First-principles data

## a-InGaZnO4 (cooling rate 270 K/ps), mean spectrum of 8 random O atoms, defect-free, quenched sample 4, 1 eV broadening, energy scale calibrated to ZnO's measured peak
r2SCAN with half a core hole results
remark: such values missed their lab check; a learned potential made the glass
onset of the O K-edge absorption (where the cross-section reaches 0.25 Mb): 531.66 eV
centroid of the O K-edge absorption (over 528 to 548 eV): 538.70 eV
peak energy of the O K-edge absorption (1st of 2 peaks): 535.5 eV
peak energy of the O K-edge absorption (2nd of 2 peaks): 539.1 eV